First-principles data

Formula	Space group	System	Method	Result
MgGa2TeO6	C2/c	electrons	r2SCAN+SOC	peak thermoelectric power factor per relaxation time at 300 K 6.7 ×10¹⁰ W/(m K² s); peak thermoelectric power factor per relaxation time at 600 K 16 ×10¹⁰ W/(m K² s); peak thermoelectric power factor per relaxation time at 900 K 24 ×10¹⁰ W/(m K² s)
low-temperature 2H-barium manganite	-	600 K	r2SCAN+U	intragranular κ_lat along the a axis (grain size 100 nm) 1.2 W m-1 K-1; lattice thermal conductivity along the b axis within a single 100 nm grain 1.2 W m-1 K-1; intragrain lattice thermal conductivity along c for a grain size of 100 nm 14 W m-1 K-1